First-principles data

Compound & Space group & System & Method & Result \\
\hline
B20 RuGe & No. 198 & - & SevenNet-l3i5 (machine-learned potential) & energy of formation -0.29 eV per atom \\
SnSSe & - & freestanding sheet & PET-MAD-S 1.6 (machine-learned potential) & lowest optical phonon at the zone centre (negative if imaginary) 133.7 cm⁻¹ \\